First-principles data

According to r2SCAN meta-GGA, Ag4HgSi2S7 [Cc] has an elastic constant (C11) of 82.8 GPa, an elastic constant (C12) of 41.5 GPa, an elastic constant (C13) of 48.8 GPa, an elastic constant (C22) of 66.0 GPa, an elastic constant (C23) of 41.2 GPa and an elastic constant (C33) of 78.5 GPa.
At the r2SCAN meta-GGA level, MgHgSi2As4 [I-4] shows an elastic constant (C16) of -1.8 GPa.